First-principles data

At the DFT (r2SCAN) level, non-crystalline Ge15Si19Sb12Se54 (remark: a learned potential made the glass) shows a static dielectric constant ε_0 of 12.3.
According to DFT (r2SCAN), non-crystalline (SiO2)0.68(CaO)0.32 (remark: a learned potential made the glass) has a static dielectric constant ε_0 of 6.50.
At the DFT (r2SCAN) level, amorphous Nb50Ti50 oxide (remark: a learned potential made the glass) shows a static dielectric constant ε_0 of 28.0.
According to DFT (r2SCAN), amorphous Ta71Zr23Si6 oxide (remark: a learned potential made the glass) has a static dielectric constant ε_0 of 18.7.
At the DFT (r2SCAN) level, amorphous La51Ti23Zr21Sr5 oxide (remark: a learned potential made the glass) shows a static dielectric constant ε_0 of 23.8.
At the DFT (r2SCAN) level, non-crystalline Hf0.39Zr0.36La0.25O0.938N0.625 (remark: a learned potential made the glass) shows a static dielectric constant ε_0 of 25.2.
At the DFT (r2SCAN) level, non-crystalline Al0.61Si0.39O1.571N0.083 (remark: a learned potential made the glass) shows a static dielectric constant ε_0 of 6.62.
At the DFT (r2SCAN) level, non-crystalline (In2O3)0.467(Ga2O3)0.172(ZnO)0.213(HfO2)0.148 (remark: a learned potential made the glass) shows a static dielectric constant ε_0 of 16.1.
At the DFT (r2SCAN) level, non-crystalline (SnO2)0.8(GeO2)0.14(ZnO)0.06 (remark: a learned potential made the glass) shows a static dielectric constant ε_0 of 13.4.
At the DFT (r2SCAN) level, non-crystalline Si0.64Y0.31Ca0.05O0.584N0.807 (remark: a learned potential made the glass) shows a static dielectric constant ε_0 of 12.7.
At the DFT (r2SCAN) level, non-crystalline Mg0.5Si0.5O0.75N0.5 (remark: a learned potential made the glass) shows a static dielectric constant ε_0 of 8.95.
According to DFT (r2SCAN), non-crystalline (In2O3)0.449(ZnO)0.319(SnO2)0.232 (remark: a learned potential made the glass) has a static dielectric constant ε_0 of 15.0.
According to DFT (r2SCAN), glassy Zr12Nb10.4Hf9.2O68.4 (remark: a learned potential made the glass) has a static dielectric constant ε_0 of 22.2.
According to DFT (r2SCAN), non-crystalline (HfO2)0.624(SiO2)0.317(Al2O3)0.058 (remark: a learned potential made the glass) has a static dielectric constant ε_0 of 10.9.
According to DFT (r2SCAN), non-crystalline (SiO2)0.358(Ta2O5)0.179(ZrO2)0.318(La2O3)0.146 (remark: a learned potential made the glass) has a static dielectric constant ε_0 of 15.3.
At the DFT (r2SCAN) level, non-crystalline Si42N50O8 (2.878 g/cm3) (remark: a learned potential made the glass) shows a static dielectric constant ε_0 of 8.24.
At the DFT (r2SCAN) level, non-crystalline (SnO2)0.533(ZnO)0.441(In2O3)0.026 (remark: a learned potential made the glass) shows a static dielectric constant ε_0 of 14.4.
At the DFT (r2SCAN) level, amorphous Ge15S70Te15 (remark: a learned potential made the glass) shows a static dielectric constant ε_0 of 9.04.
According to DFT (r2SCAN), amorphous Pb46Hf30Al24 oxide (remark: a learned potential made the glass) has a static dielectric constant ε_0 of 18.2.
According to DFT (r2SCAN), non-crystalline (SiO2)0.638(B2O3)0.227(SrO)0.135 (remark: a learned potential made the glass) has a static dielectric constant ε_0 of 4.94.
According to DFT (r2SCAN), non-crystalline (SnO2)0.758(Ga2O3)0.186(In2O3)0.056 (remark: a learned potential made the glass) has a static dielectric constant ε_0 of 13.7.
At the DFT (r2SCAN) level, non-crystalline (In2O3)0.25(SnO2)0.325(MgO)0.3(WO3)0.125 (remark: a learned potential made the glass) shows a static dielectric constant ε_0 of 14.6.
At the DFT (r2SCAN) level, non-crystalline (SiO2)0.667(Y2O3)0.16(B2O3)0.12(Al2O3)0.053 (remark: a learned potential made the glass) shows a static dielectric constant ε_0 of 7.04.
At the DFT (r2SCAN) level, non-crystalline Hf0.55Y0.45O1.041N0.49 (remark: a learned potential made the glass) shows a static dielectric constant ε_0 of 19.5.